Na2SrSn4 [C2/c] | HSE | computed band gap 0.00 eV
ZnSnAsP [I212121] | HSE | computed band gap 1.14 eV
KNaThBr6 [P-31c] | HSE | computed band gap 5.68 eV
K2PuTa2O7 [I4/mmm] | HSE | computed band gap 0.00 eV
GdRuIrSi2 [I-4m2] | r²SCAN | computed band gap 0.00 eV
CsEuMgS3 [Cmcm] | HSE | computed band gap 1.19 eV
Pd2SbTe3 [P-3m1] | HSE | computed band gap 0.00 eV
Cs3TlFe2Cl8 [C2] | HSE | computed band gap 3.80 eV